Q: What does DD-RSH-CAM with spin-orbit coupling give for KAlTe2 [No. 140]?
A: The calculated Eg^dir − Eg (DD-RSH-CAM) is 0.25 eV.

Task: estimate the DD-RSH-CAM with spin-orbit coupling result for KSnAs [P63mc].
Answer: calculated Eg^dir − Eg (DD-RSH-CAM) 0.03 eV

Q: What does DD-RSH-CAM with spin-orbit coupling give for AgAlSiTe4 [No. 82]?
A: The calculated Eg^dir − Eg (DD-RSH-CAM) is 0.74 eV.

Q: What does DD-RSH-CAM with spin-orbit coupling give for Rb2Te [No. 194]?
A: The calculated Eg^dir − Eg (DD-RSH-CAM) is 0.00 eV.

Task: estimate the DD-RSH-CAM with spin-orbit coupling result for TlMgCl3 [No. 221].
Answer: calculated Eg^dir − Eg (DD-RSH-CAM) 0.00 eV

Q: What does DD-RSH-CAM with spin-orbit coupling give for Mg9Se8I2 [No. 164]?
A: The calculated Eg^dir − Eg (DD-RSH-CAM) is 0.29 eV.

Q: What does DD-RSH-CAM with spin-orbit coupling give for Li2Ge3ON4 [No. 8]?
A: The calculated Eg^dir − Eg (DD-RSH-CAM) is 0.14 eV.

Q: What does DD-RSH-CAM with spin-orbit coupling give for K3SbS4 [No. 217]?
A: The calculated Eg^dir − Eg (DD-RSH-CAM) is 0.18 eV.

Q: What does DD-RSH-CAM with spin-orbit coupling give for Ga4P4Se3S13 [No. 1]?
A: The calculated Eg^dir − Eg (DD-RSH-CAM) is 0.00 eV.

Task: estimate the DD-RSH-CAM with spin-orbit coupling result for LiCaSb [No. 216].
Answer: calculated Eg^dir − Eg (DD-RSH-CAM) 0.60 eV

Q: What does DD-RSH-CAM with spin-orbit coupling give for Hg2WTe2O8 [No. 2]?
A: The calculated Eg^dir − Eg (DD-RSH-CAM) is 0.00 eV.

Q: What does DD-RSH-CAM with spin-orbit coupling give for KCaI3 [No. 63]?
A: The calculated Eg^dir − Eg (DD-RSH-CAM) is 0.15 eV.

Q: What does DD-RSH-CAM with spin-orbit coupling give for TiGeO4 [I-4]?
A: The calculated Eg^dir − Eg (DD-RSH-CAM) is 0.25 eV.

Task: estimate the DD-RSH-CAM with spin-orbit coupling result for GeSeS [No. 9].
Answer: calculated Eg^dir − Eg (DD-RSH-CAM) 0.12 eV

Q: What does DD-RSH-CAM with spin-orbit coupling give for Cs2MgH4 [I4/mmm]?
A: The calculated Eg^dir − Eg (DD-RSH-CAM) is 0.20 eV.

Task: estimate the DD-RSH-CAM with spin-orbit coupling result for Sn3NBr3 [P-6].
Answer: calculated Eg^dir − Eg (DD-RSH-CAM) 0.31 eV